Calculated properties

## TaCo$_7$ (P4/mmm)
PET-OMat-S (machine-learned potential) results
compression modulus: 190 GPa

## cubic HgF$_2$
PBE+D3(BJ) results
remark: without LO-TO splitting
maximum zone-center phonon frequency (no LO-TO splitting): 227 1/cm

## Ge$_2$ZrNbO$_6$ (Amm2)
SCAN results
remark: doubtful: it includes the strain energy of another functional's geometry
E$_{form}$: -2.25 eV/atom

## ordered Sn$_{0.1}$Ge$_{0.2}$Si$_{0.7}$ (R3m)
GGA-PBEsol results
volume per atom: 21.8 Å³ per atom

## Al$_2$GeSiO$_7$ (Cm)
mBJ results
remark: doubtful
reciprocal of the direction-averaged inverse hole effective mass: 2.422 m_e

## FeScO$_3$ (R32), on the lattice of FeGaO3
r²SCAN results
calculated electronic band gap: 1.95 eV

## NaCl-type SnSb
MS2 results
avg. Fermi velocity v$_F$: 13.66 10⁵ m/s
Hill-averaged shear modulus G$_H$: 29.52 GPa
Young's modulus (Voigt–Reuss–Hill average): 76.58 GPa
elastic stiffness constant C$_{11}$: 146.7 GPa
elastic stiffness constant C$_{12}$: 20.99 GPa
elastic stiffness constant C$_{44}$: 16.83 GPa

## MnFeCo (I4mm)
GGA-PBEsol results
net spin moment: 0.00 μB per atom

## PbSiGe$_2$ (P3m1), +3% biaxial strain in the (0001) plane
GGA-PBEsol results
density of states N(E) averaged over approximately E$_F$ ± 0.2 eV: 0.185 states/eV per atom
avg. in-plane stress (+ = tension): 3.023 GPa

## Cs$_2$TlVF$_6$ (Fm$\bar{3}$m)
GGA-PBE results
E$_{form}$: -2.68 eV/atom

## Si$_2$VMo$_2$N$_5$ (R3m), -0.75% uniaxial strain along [0001]
LDA results
density of states N(E) averaged over approximately E$_F$ ± 0.2 eV: 0.466 states/eV per atom

## Ni$_3$Si (Pm$\bar{3}$m), +3.6% biaxial strain in the (111) plane, other dimensions held
GGA-PBE results
softest optical mode frequency at q = 0 (negative if unstable): 157.3 1/cm

## PbRuO$_3$ (Imma)
PW91 results
density of states N(E) averaged over approximately E$_F$ ± 0.4 eV: 0.663 states/eV per atom

## TaNbN2 (P-6), +3% biaxial strain in the (0001) plane
GGA-PBE results
density of states N(E) averaged over approximately E$_F$ ± 0.4 eV: 0.134 states/eV per atom

## ordered Hf$_{0.5}$Ti$_{0.5}$O (P321)
GGA-PBE results
remark: doubtful: it includes the strain energy of another functional's geometry
E$_{form}$: -2.60 eV/atom

## Ge2Sn3 (R-3m)
GFN1-xTB (tight binding) results
volume per atom: 29.5 Å³ per atom

## Ta3Co8Al (R3m), at 5 GPa
EAM (force field) results
volume per atom: 12.7 Å³ per atom

## MgLiSn (F$\bar{4}$3m)
PET-OMat-S (machine-learned potential) results
volume per atom: 21.9 Å³ per atom

## AlB$_7$P$_8$ (Fmm2)
HSE06@PBE results
calculated electronic band gap: 1.10 eV

## ordered W$_{0.875}$Mo$_{0.125}$ (P$\bar{4}$m2)
r²SCAN+SOC results
remark: doubtful
density of states N(E) averaged over approximately E$_F$ ± 0.2 eV: 0.333 states/eV per atom

## Fe$_6$TeSe$_5$ (R3), at 4 GPa
GGA-PBE results
net spin moment: 0.00 μB per atom

## HfZrN2 (P4/mmm)
r²SCAN results
density of states N(E) averaged over approximately E$_F$ ± 0.2 eV: 0.305 states/eV per atom
avg. Fermi velocity v$_F$: 10.24 10⁵ m/s

## ScPb$_2$SbO$_6$ (P4/mmm), -1% uniaxial strain along [110]
GGA-PBEsol results
a: 5.699 Å
c-axis lattice parameter: 4.079 Å
mass density: 8.490 g/cm^3
average nearest-neighbor distance ⟨d$_{NN}$⟩: 2.155 Å
shortest Sc–neighbor distance in the first coordination shell: 2.039 Å
longest Sc bond length in the first coordination shell: 2.098 Å

## Hf$_3$SnO$_8$ (P$\bar{4}$m2)
GGA-PBE results
volume per atom: 11.5 Å³ per atom